Calculated properties

With HSE06, we obtain for a Ge dangling bond (backed by two Si and one Ge) near the interface of SiO2 on relaxed Si0.25Ge0.75(001) (1.4 Å into the Si0.25Ge0.75 from interface 1, total charge 0, reaction: Ge• + NH3 → Ge-NH2 + H) (remark: one path at one site in one model; the bonds that change differ from those named; the released atom ends up bonded, not free; an end point may not be fully relaxed; the products have a lower arrangement; not checked against measurements) an energy of the final state relative to the neutral dangling bond alone and NH3 in the gas of 1.01 eV.
With HISS, we obtain for a germanium dangling bond with three silicon neighbors near the interface between SiO₂ and relaxed Si₀.₇₅Ge₀.₂₅(001) (0.5 Å into the Si0.75Ge0.25 from interface 2, total charge 0, reaction: Ge• + NH3 → Ge-NH2 + H) (remark: one path at one site in one model; the bonds that change differ from those named; the released atom ends up bonded, not free; an end point may not be fully relaxed; the products have a lower arrangement; not checked against measurements) an energy of the final state relative to the neutral dangling bond alone and NH3 in the gas of 1.45 eV.